Computed values

When the (100) surface of δ′-LiAl3 (Pm-3m) is calculated with r²SCAN, the surface energy γ is 1.0 J/m².
When tetragonal Mn3FeCo4As2 (I4/mmm) is calculated with r²SCAN, the volume is 13 Å³ per atom.
When monoclinic MnFeCo (P21/m) is calculated with r²SCAN, the B0 is 151 GPa.
When hexagonal Si9N11 (P6/m) is calculated with r²SCAN, the theoretical density is 2.77 g/cm^3, the energy above the lowest-energy combination of other phases is 122 meV/atom and the atomization energy per atom is 5.85 eV per atom.
We ran HSE06 on orthorhombic CsRbBa3IrTa3O13 (Amm2) and found that its computed band gap is 1.6 eV.
When BaLaAlTiO6 (F-43m) is calculated with r²SCAN, the net spin moment is 0.0 μ_B/atom.
When the (112) surface plane of tetragonal TiGaAl2 (I4/mmm) (slab: large) is calculated with the study of adsorption in BEEF-vdW (on RPBE's structures), the standard deviation of the hydrogen adsorption energy over the BEEF-vdW ensemble is 0.07 eV, the standard deviation of the nitrogen adsorption energy over the BEEF-vdW ensemble is 0.35 eV and the BEEF-vdW ensemble standard deviation of E_ads(H) − E_ads(N) is 0.30 eV.
We ran r²SCAN on orthorhombic dinickel germanide (slab: large) (remark: −0.69 eV on another face) and found that its Ead of H using r²SCAN is -0.20 eV.
When the (100) surface plane of cubic CsSiAsTe (P-43m) is calculated with r²SCAN, the surface energy γ is 0.1 J/m².
When ZnBe2S3 (P31) is calculated with r²SCAN, the formation energy per atom is -1.1 eV per atom.
We ran r2SCAN+rVV10 on tetragonal ordered Mg0.6Hg0.4Se (I-4m2) and found that its theoretical density is 5.31 g/cm^3, its energy above the lowest-energy combination of other phases is 29 meV/atom and its atomization energy per atom is 2.99 eV per atom.
We ran r²SCAN on Ba2SmSbO6 (Fm-3m) and found that its B0 is 141 GPa.
When the (100) surface plane of orthorhombic TiTa3S6 (Pmma) (slab: large) is calculated with r²SCAN, the Ead of H using r²SCAN is -0.48 eV.
We ran r2SCAN+U (on a learned potential's structures, which DFT didn't relax again where its forces were small, with any size correction from that potential's own relaxations) on monoclinic YFeGe2O7 (P21/c) (ion: Cu, by: interstitial, directions: 1) and found that its interstitial Cu migration barrier along the lowest-energy path is 0.74 eV.
We ran r²SCAN on triclinic Y2UZrN5H (P1) and found that its formation energy per atom is -1.6 eV per atom.
When the (0001) surface of Y2Mo3N6 (P63/mcm) is calculated with r²SCAN, the VBM depth below vacuum is 2.7 eV.
We ran r2SCAN+rVV10 on the (210) surface of CuBe2GaTe4 (Pmn21) and found that its surface energy γ is 0.5 J/m².
When orthorhombic ZnAlAsS (Pca21) is calculated with r²SCAN, the volume is 21 Å³ per atom.
We ran r²SCAN on the (310) surface plane of orthorhombic Zr3WRe5 (Cmcm) and found that its workfunction is 3.9 eV.
When monoclinic ScGa3O6 (P21/m) is calculated with HSE06, the computed band gap is 4.7 eV.
We ran r²SCAN on a dilute Ga impurity in C40 tantalum digermanide and found that its solution enthalpy ΔH_sol of gallium is -0.29 eV, its ΔH_sol(Ga) at saturation is -0.22 eV, its lattice volume change per dissolved gallium atom is -0.1 Å³ and its solution enthalpy difference (at saturation minus from the element) is 0.06 eV.
We ran r²SCAN on the (01-12) surface plane of trigonal Li2InTe2 (P-3m1) and found that its surface energy γ is 0.2 J/m².
We ran r²SCAN on the (101) surface plane of orthorhombic Hf2Nb3Si4 (Pnma) (remark: on (101), next to Hf and Nb) and found that its r2SCAN E_act for surface dissociation of CH4 (gas-phase initial state) is 0.26 eV, its dissociation barrier of adsorbed CH4 (r2SCAN) is 0.55 eV, its ETS for CH4 dissociation in r2SCAN is 0.26 eV and its r2SCAN final-state (FS) energy of CH4 split into neighbouring adsorbates is -0.50 eV.
We ran r²SCAN on orthorhombic Cs3BiS4 (Pnma) and found that its theoretical density is 3.99 g/cm^3, its energy above the lowest-energy combination of other phases is 70 meV/atom and its atomization energy per atom is 2.98 eV per atom.
We ran r²SCAN on full-Heusler Ru2TiGe and found that its volume is 14 Å³ per atom.
We ran r2SCAN+U on layered lithium iron(III) oxide and found that its theoretical density is 4.30 g/cm^3 and its energy above the lowest-energy combination of other phases is 27 meV/atom. When LiFeO2 (cubic, Fm-3m) is measured, the density is 4.368 g/cm³ (single crystal).
When the (310) surface plane of cubic barium (Ba) (Im-3m) is calculated with r²SCAN, the workfunction is 2.3 eV. When Ba (Im-3m) is measured, the work function is 2.49 eV (polycrystal, averaged literature data).
When MoAlGe (F222) is calculated with r²SCAN, the theoretical density is 7.22 g/cm^3, the energy above the lowest-energy combination of other phases is 29 meV/atom, the atomization energy per atom is 4.60 eV per atom and the DOS(EF) is 0.55 per eV per atom.
We ran r2SCAN+U+rVV10 on monoclinic Sr3CuO2(O2)2 (P21/c) and found that its formation energy per atom is -2.1 eV per atom.
We ran r²SCAN on Cs2Ge2Si2O9 (P-3) and found that its shear modulus is 12 GPa and its elastic modulus is 32 GPa.
We ran r²SCAN on 9R-silicon carbide and found that its shear modulus is 202 GPa and its elastic modulus is 467 GPa. In experiments on SiC (phase not stated), the shear modulus is 179 GPa (ceramic, armour-grade tile, density 3.152 g/cm3, ultrasonic) and the Young's modulus is 410 GPa (ceramic, sintered).
We ran r²SCAN on the (01-18) surface of K7La5H2O10 (P-3m1) and found that its surface energy γ is 0.4 J/m².